DFT results

Cu2MnSnSSe3 in Cm
functional: r2SCAN meta-GGA
mean Mn-site bond distance (CN = 4): 2.510 angstrom

Cu2MnGeSe3Te in Cm, no. 8
functional: r2SCAN meta-GGA
mean Mn-site bond distance (CN = 4): 2.596 angstrom

ordered PbMnS1.5Te0.5 in Pm, no. 6
functional: HSE06 hybrid DFT
remark: not the ground state
mean Mn-site bond distance (CN = 4): 2.570 angstrom